We ran PBEsol on Fe8CoNi3 (C2/m) and found that its net magnetic moment is 2.06 μB/atom.

We ran HSE06 on MnHgCl2 (C2/m) (+1.6% biaxial strain in the (010) plane) (remark: doubtful: it relaxed to a cell whose proportions differ from the given one's by over 8%) and found that its net magnetic moment is 0.00 μB/atom.